Calculated properties

DFT-HSE06 gives L12 Pt3Ag [Pm-3m] (+0.75% uniaxial strain along [111]) a calculated band gap of 0.00 eV.
DFT-HSE06 predicts that rhombohedral CdPb3S3Se [R3m] (fixed MgPb3S3Se cell) has a calculated band gap of 0.87 eV.